Computed values

Cs2TaNbO6 (Pmm2) was studied in SevenNet-l3i5 (machine-learned potential), where its G_H equals 30.72 GPa, its E_Hill equals 79.75 GPa, its isotropic Poisson ratio (VRH) equals 0.298, its speed of sound (longitudinal, polycrystalline) equals 4.367 km/s, its v_t (polycrystal) equals 2.342 km/s and its Debye temperature (elastic) equals 292.6 K.